| Crystal | System | Method | Remark | Result |
|---|---|---|---|---|
| Ga on Hf's site near the interface of amorphous HfO2 on amorphous InGa3Zn2O8 | 1.9 Å into the amorphous HfO2 from interface 1, at a site bonded to 6 O | HSE | one site in one model; this method missed its lab check | isotropic O-17 hyperfine coupling of the atom with the most spin (charge state 0) -47.7 MHz |
| interstitial O near the interface of amorphous HfO2 on amorphous In2O3 | 2.3 Å into the amorphous In2O3 from interface 2, bonded to 1 In + 1 O at charge +2, bonded to 3 In at charge -2 | HSE | one site in one model; the defect moves or rebonds away from this site; its depth differs with its charge; this method missed its lab check | isotropic O-17 hyperfine coupling of the atom with the most spin (charge state -1) -40.8 MHz |